{"formula": "surface decomposition of MoOCl₂* to MoOCl* + Cl* on the Si termination of Mo₅Si₃(110)", "xc": "optB88-vdW//rev-vdW-DF2", "remark": "the same calculation in rev-vdW-DF2 missed its lab check; the barrier may be too low, as DFT didn't follow the whole path; the saddle is mainly another motion than the bond's breaking", "activation barrier from the adsorbed reactant [eV]": 0.78}
{"formula": "a shorted capacitor of tetragonal (P4mm) KNbO3 (001) between RuO2-ended SrRuO3(001) electrodes", "case": "17 cation planes thick, ending in KO, cubic perovskite SrRuO3 strained to fit the film, abrupt single-domain model", "xc": "LDA on r2SCAN+rVV10 geometries", "remark": "the same calculation in r2SCAN+rVV10 missed its lab check; sensitive to spin; a band edge may be pinned at the Fermi level; includes any change in the interface's bonding", "change in the electron barrier on polarization switching (pointing away from the electrode minus toward it) [eV]": 0.81}
{"formula": "clean Cu(111)", "case": "reaction [C5H7O2]* + Hf(OiPr)4 → OiPr* + [C5H7O2]Hf(OiPr)3* (Hf(OiPr)4 = tetraisopropoxohafnium) at a full inhibitor layer of acetylacetone (enol) (bound by Hacac → C5H7O2* + ½ H2; 2.7 per nm²), supercell area of 1.48 nm²", "xc": "rev-vdW-DF2//r2SCAN+rVV10", "remark": "not checked against measurements; a product has no bond to the surface, and might desorb", "reaction energy (from the separated reactants to the adsorbed products) [eV]": -0.91}
{"formula": "a-InGaZnO (In:Ga:Zn = 4:1:1)", "case": "O atom (bonded to 1 In, 1 Ga and 2 Zn; 3.49 Å from the defect) at interstitial H (charge -1; as H on metal; nearest metals Zn at 1.7 Å, In at 2.3 Å, In at 2.4 Å, In at 2.5 Å and In at 3.0 Å)", "xc": "LAK on r2SCAN geometries", "remark": "such values missed their lab check; a learned potential made the glass; usually not the lowest form at this charge; includes a lasting rearrangement of the glass", "quadrupole coupling C_Q of ¹⁷O [MHz]": 1.50}
{"formula": "Cu adatom on the mixed Al–Cu termination of C2/m CuAl(100)", "case": "ideal cleavage, energetically preferred termination, indexed in the cell with β = 125°", "xc": "r2SCAN + transition-state theory with r2SCAN vibrations", "remark": "this method missed its lab check on pure metals' adatoms; a lower path may exist; a lower form of the defect may exist; this ideal face wouldn't be stable in equilibrium", "log10 of the defect's own diffusion coefficient in cm²/s at 300 °C (across [0-10])": -11.1, "log10 of the surface mass-transport diffusivity δD in cm³/s at 100 °C (across [0-10], stoichiometric crystal)": -35.7, "log10 of the surface mass-transport diffusivity δD in cm³/s at 300 °C (across [0-10], stoichiometric crystal)": -26.0, "log10 of the surface mass-transport diffusivity δD in cm³/s at 400 °C (across [0-10], stoichiometric crystal)": -23.3}
{"formula": "H₂ on Al/Sc-terminated Al₃Sc(111) with 13.8 preadsorbed N atoms/nm²", "case": "A = 1.16 nm²", "xc": "r2SCAN+rVV10//rev-vdW-DF2", "remark": "the same calculation in rev-vdW-DF2 missed its lab check on clean surfaces; the surface itself rearranges; the layer rearranges into a lower form than its reference; the layer is metastable; it binds differently on the clean surface", "change in adsorption energy from the clean surface (positive if weaker) [eV]": 0.22}
{"formula": "NH₂/NH-terminated amorphous Si₃N₄ (4.3 NH₂/nm², 4.3 NH/nm²)", "case": "reaction HfI4 → HfI3* + I*, 10 Pa gas pressure, 1.16 nm² cell", "xc": "transition-state theory on r2SCAN+rVV10", "remark": "this method missed its lab check on sticking probabilities; includes a surface proton's move; its edge-sharing tetrahedra may be unusually reactive; one patch of a glass that a learned potential made; the saddle may be that of another motion; the slab has a lower form; with estimated vibrations", "log10 of the prefactor of the reaction from the adsorbed state in s⁻¹ (250 °C)": 11.8, "log10 of the rate constant of the reaction from the adsorbed state in s⁻¹ (250 °C)": -5.3}
{"formula": "the gas-phase dissociative electron attachment e⁻ + MnH(CO)2 → Mn(CO)2⁻ + H", "xc": "B2GP-PLYP-D3(BJ)//ωB97X-D3(BJ)", "remark": "not checked against measurements; a ground state's spin is unsure; spin-contaminated", "thermochemical threshold energy at 0 K [eV]": 1.76}